First-principles data

trigonal Cd3Te2S (P3m1), evaluated at temperature T = 300 K
functional: r2SCAN+rVV10
third-order force as a percentage of the second-order force for classical thermal displacements: 24
percent 4-phonon contribution to τ⁻¹ of heat-carrying phonons: 33
coherence contribution to lattice thermal conductivity in percent: 3

orthorhombic Sr2MgBiSb (Cmc21), evaluated at temperature T = 300 K
functional: r2SCAN+rVV10
lattice thermal conductivity along the a axis: 2.4 W/m·K
κL along b: 1.4 W/m·K
lattice thermal conductivity κl in the c direction: 1.7 W/m·K

GePO3F (P21/c)
functional: r2SCAN+rVV10
remark: without LO-TO splitting
ω_max(Γ): 1205 cm-1

NbO(AsO4) (P4/n)
functional: r2SCAN meta-GGA
Nb RMS displacement per axis at 298 K: 0.064 angstrom
As RMS displacement per axis at 298 K: 0.069 angstrom
O RMS displacement per axis at 298 K: 0.093 angstrom

tetragonal Mg2TeS (I-42d), free carriers (electrons)
functional: r2SCAN+SOC
highest power factor normalised by the relaxation time at 300 K with a Seebeck coefficient of magnitude no less than 100 microvolts per K: 8.7 ×10¹⁰ W/(m K² s)

orthorhombic Co6Al5Si (Cmmm)
functional: r2SCAN meta-GGA
centroid of the Co-projected phonon DOS: 227 cm-1
centroid of the Al-projected phonon DOS: 337 cm-1
centroid of the Si-projected phonon DOS: 310 cm-1

tetragonal bismuth oxychloride, evaluated at temperature T = 600 K
functional: r2SCAN+rVV10
wavenumber below which vibrational modes carry 50% of the heat current: 57 cm-1
wavenumber below which vibrational modes carry 90% of the heat current: 359 cm-1

AgP3S6 (P2/c)
functional: r2SCAN+rVV10
remark: has imaginary modes
frequency of the most unstable phonon mode: -93 cm-1
highest lattice vibrational frequency: 658 cm-1
highest longitudinal-optic mode frequency at the Brillouin zone centre: 658 cm-1

monoclinic LaAlSe2 (Pm)
functional: r2SCAN meta-GGA
vibrational Helmholtz free energy at 50 K: 28 meV atom⁻¹
vibrational Helmholtz free energy at 100 K: 24 meV atom⁻¹
vibrational Helmholtz free energy at 200 K: 3 meV atom⁻¹
vibrational Helmholtz free energy at 298 K: -29 meV atom⁻¹
vibrational Helmholtz free energy at 600 K: -169 meV atom⁻¹
vibrational Helmholtz free energy at 1000 K: -416 meV atom⁻¹

hexagonal BaGaAsO (P63mc)
functional: r2SCAN meta-GGA
largest longitudinal piezoelectric stress constant: 0.38 C/m²
largest longitudinal piezoelectric modulus d: 4.9 pC/N
maximum shear piezoelectric response d_shear: 10.7 pC/N
magnitude of the hydrostatic piezoelectric strain constant: 3.4 pC/N
effective g33 along the optimum direction: 43.0 mV m/N
highest thickness coupling coefficient k_t²: 1.4 %

Na3Li3In2F12 (Ia-3d)
functional: r2SCAN meta-GGA
optical permittivity ε_opt: 1.98
ε_ion: 3.85
index of refraction: 1.41
optical birefringence: 0.000
normal-incidence reflectivity from ε∞: 0.029
αe: 14.7 Å³ per formula unit

tetragonal Al4C2SeS (I-4)
functional: r2SCAN meta-GGA
largest longitudinal piezoelectric stress constant: 0.14 C/m²
largest longitudinal piezoelectric modulus d: 0.8 pC/N
maximum shear piezoelectric response d_shear: 2.4 pC/N
magnitude of the hydrostatic piezoelectric strain constant: 0.0 pC/N
effective g33 along the optimum direction: 8.3 mV m/N
highest thickness coupling coefficient k_t²: 0.1 %